Calculated properties

Formula; Theory; Remark; ion-clamped dielectric constant; Static relative permittivity
Al0.55Sc0.35Si0.1O1.55 glass; r2SCAN+rVV10; a learned potential made the glass; 3.19; 11.0